First-principles data

| Compound | Space group | Method | Mean In on-site force constant [N/m] | Mean Bi on-site force constant [N/m] |
|---|---|---|---|---|
| InBi | P4/nmm | r2SCAN+rVV10 | 57 | 59 |